DFT results

luzonite-type AlAs₄Ga₃, Cu dopant on an Al site, alloy with ordered site occupancies; r2SCAN with HSE06 band edges (remark: this method missed its lab check); highest stable charge: 0.00 e; lowest stable charge: -2 e
fourth transition state in the aqueous cleavage of the Si-O bond of SiF3-OAl(OH)3⁻ (a cluster model of a silicate of Al) by water, 3 further explicit waters, in pure water, associative path; at this point: Si-O forms; B3LYP-D4/C-PCM; Si-O distance (bond to the leaving group): 1.756 Å; magnitude of the imaginary frequency: 87 cm-1; Si-O distance (forming bond): 2.701 Å; angle between the forming bond and the bond to the leaving group: 75 degrees
cubic AlGa₃P₄ in P4̄3m, #215, Ba dopant on an Al site, alloy with ordered site occupancies; DFT-r2SCAN (remark: this charge state isn't settled); Bader charge of the Ba atom (defect charge +2): 1.37 e; Bader charge of the Ba atom (defect charge +1): 1.28 e
interstitial oxygen near the interface between amorphous ZrO₂ and the underlying amorphous Al₂O₃, 1.2 Å into amorphous Al₂O₃ from interface 2, bonded to 1 Al + 1 O + 1 Zr at charge 0 and to 2 Al + 1 Zr at charge -2; HISS (remark: one site in one model; a metastable level in HSE06; the defect moves or rebonds away from this site; not converged with the cell's size; its depth differs with its charge; the same calculation in HSE06 missed its lab check); transition level above valence band of amorphous ZrO2 (-1/-2): 2.14 eV
Ru(EtCp)2 adsorbed on Ru(10-15) precovered with 1.2 (EtCp) per nm², lateral cell area: 1.69 nm²; optB88-vdW//rev-vdW-DF2 (remark: the same calculation in rev-vdW-DF2 missed its lab check on clean surfaces; an adsorbate's ring lies on the surface, and has nearly left its metal; an adsorbed state may be short-lived); adsorption energy (negative if bound): -2.59 eV; change in adsorption energy from the clean surface (positive if weaker): 0.27 eV
threefold-coordinated Ge atom with one dangling bond and three O neighbours, near the interface between GeO₂ and Ge(001), 3.7 Å into the amorphous GeO2 from interface 2, total charge 0, reaction: Ge• + H2O → Ge-OH + H; DFT-HSE06 (remark: one path at one site in one model; the released atom ends up bonded, not free; the reactants have a lower arrangement; not checked against measurements); forward barrier: 1.69 eV; reaction energy (final less initial state): 0.08 eV
diamond-cubic Ge in Fd3̄m, #227, substitutional vanadium, at the measured lattice, charge -1, spin 1, about Td symmetry, nucleus: Ge with 4 Ge at 2.45 Å, 8.0 Å from the atom with the most spin, mean of 12 alike; PBEsol on HSE06 geometries (remark: the isotropic part lacks core polarization); isotropic ⁷³Ge hyperfine coupling a: 0.46 MHz; axial ⁷³Ge hyperfine coupling b (A∥ = a + 2b): 0.06 MHz
amorphous indium-zinc oxide (1:3 In:Zn), O atom (bonded to 1 In and 3 Zn; 3.36 Å from the defect) at an O vacancy (charge 0; the missing O was bonded to 4 Zn; nearest metals Zn at 1.2 Å, Zn at 1.5 Å, Zn at 2.6 Å, Zn at 3.0 Å and Zn at 3.0 Å); HSE06 on r2SCAN geometries (remark: such values missed their lab check; a learned potential made the glass; it may ionize in a larger cell; includes a lasting rearrangement of the glass); quadrupole coupling C_Q of ¹⁷O: -3.53 MHz
amorphous gallium-zinc oxide (2:1 Ga:Zn), O atom (neighbours Ga at 1.83 Å (which has 4 O), Ga at 1.85 Å (4 O), Zn at 1.96 Å (4 O)), no defects, quench #8; r2SCAN ΔSCF (remark: not checked against measurements; a learned potential made the glass); core-level O 1s binding-energy shift (relative to its element's mean in the defect-free film): 0.13 eV
amorphous Ga-Zn oxide (Ga:Zn = 1:2), O atom (bonded to 1 Ga and 2 Zn; 3.16 Å from the defect) at an O vacancy (charge 0; the missing O was bonded to 1 Ga and 2 Zn; nearest metals Ga at 1.5 Å, Zn at 1.5 Å, Zn at 1.9 Å, Ga at 3.0 Å and Zn at 3.3 Å); DFT-r2SCAN (remark: such values missed their lab check; a learned potential made the glass; the sign means little, as η is near 1); quadrupole coupling C_Q of ¹⁷O: 3.17 MHz; field-gradient asymmetry η: 0.92
HfO₂/SiO₂ (IL)/Si(001), O vacancy (charge +2; 0.9 Å into the amorphous SiO2 from the SiO2/HfO2 interface nearest the channel's upper face; nearest its centre are O at 2.4 Å, O at 2.4 Å and Si at 2.9 Å) in a stack; PBEsol on HSE06 geometries (remark: atoms' shifts narrowly missed their lab check; one small model of the interface; includes a wider rearrangement of the stack; atoms move off their sites; a lower structure may be missing); initial-state O 1s binding-energy shift caused by the defect (one atom 3.6 Å from the defect's centre, the 3rd highest in value of 3 sorts there): -0.67 eV; initial-state O 1s binding-energy shift caused by the defect (one atom 3.6 Å from the defect's centre, the 2nd highest in value of 3 sorts there): 0.42 eV; initial-state O 1s binding-energy shift caused by the defect (one atom 3.6 Å from the defect's centre, the highest in value of 3 sorts there): 0.70 eV; initial-state Si 2p binding-energy shift caused by the defect (one atom 3.6 Å from the defect's centre): 0.59 eV; initial-state Si 2p binding-energy shift caused by the defect (one atom 3.7 Å from the defect's centre): 0.83 eV; initial-state Hf 4f binding-energy shift caused by the defect (one atom 3.8 Å from the defect's centre): 0.52 eV
the gas-phase dissociative ionization e⁻ + GaMe2(hmds) → GaMe(hmds)⁺ + CH3 + 2 e⁻, hmds: bis(trimethylsilyl)amido; PBE0-D3(BJ)//ωB97X-D3(BJ) (remark: not checked against measurements); thermochemical threshold energy at 0 K: 8.56 eV